Computed values

PBEsol on r2SCAN+rVV10 geometries predicts that an unsupported (110) slab of rutile TiO$_{2}$ (space group P42/mnm) containing 4 cation layers (2×1 slab model with a 38 Å² cross section, 2 HF added to each of its two faces) (remark: not checked against measurements; sensitive to the arrangement of H) has a magnitude of the difference between its faces' vacuum levels of 0.00 eV.
r2SCAN+rVV10//rev-vdW-DF2 gives SiH$_{2}$(CH$_{3}$)$_{2}$* dissociation into SiH$_{2}$CH$_{3}$* and CH$_{3}$* on Ru(0001) (remark: the same calculation in rev-vdW-DF2 missed its lab check; it probably has a faster way to split; only an estimate, as no saddle converged; a reactant or product has no intact minimum) an energy of the transition state relative to the gas-phase reactant of -2.58 eV.
a mean-field microkinetic model on r2SCAN+rVV10//rev-vdW-DF2 (worse than guessing on published processes) predicts that thermal atomic layer deposition of Mo on Mo(110) using MoO$_{2}$I$_{2}$ and 1,3-cyclohexadiene (doses: 10 Pa for 2 s then 100 Pa for 10 s, with 5 s purges, chd: 1,3-cyclohexadiene) (remark: this model missed its lab check; saturation is unsure, as dense layers rebuild the surface; no growth of Mo, with solid MoO2 favoured; that may be false, as this functional puts deposition too far uphill) has a net Mo growth per cycle (100 °C) of 0.00 atoms/nm² and a net Mo growth per cycle (400 °C) of 0.00 atoms/nm².
HSE06 on r2SCAN geometries gives an O atom (bonded to 1 In, 1 Ga and 1 Zn; to 2 Ga and 1 Zn without the defect; 3.03 Å from the defect) at an O vacancy (charge 0; the missing O was bonded to 1 In, 1 Ga and 1 Zn; nearest metals In at 1.7 Å, Zn at 2.0 Å, Ga at 2.1 Å, Zn at 2.8 Å and Ga at 3.1 Å) in amorphous InGaZnO4 (cooled at 3 K/ps) (remark: such values missed their lab check; a learned potential made the glass; it may ionize in a larger cell) a quadrupole coupling C_Q of ¹⁷O of 5.55 MHz.
r2SCAN+rVV10 predicts that Ni(acac)2 adsorbed on α-cristobalite SiO2(101) with 4.9 single silanols per nm² (coverage 0.61 per nm², intact) has a shortest hydrogen bond (O-H···O, from the surface's H to the acceptor) of 1.75 Å, a largest change in C-O bond length on adsorption of 0.017 Å and a largest change in Ni-O bond length on adsorption of 0.010 Å.
r2SCAN+rVV10 gives a Cl atom (bonded to Al of the surface) of reacted SiH2Cl2 (split into ClH2Si (on Al) and Cl (on Al)) on clean Al(111) surface (at a coverage of 0.91/nm²) (remark: other products may be lower) a bond length Cl-Al (to the surface) of 2.22 Å and a height above the adsorbate-free surface's top heavy atom of 2.6 Å.
RPBE gives the twin boundary on the (311) plane of β-Sn (remark: the same calculation in r2SCAN missed its lab check; may depend on the cell's size; the boundary is a wide layer) a grain boundary energy of 0.211 J/m².
r2SCAN predicts that the recoil ejection of W from the surface of clean W(110) surface (kick along the outward normal to the W atom, which has 10 W-W bonds to the surface and is outermost, 0.85 nm² cell at 0 K) has a mean length of its W-W bonds to the surface (before the kick) of 2.88 Å, a Bader charge of the kicked W (before the kick) of -0.06 e and a mean Bader charge of the W bonded to it (before the kick) of -0.01 e.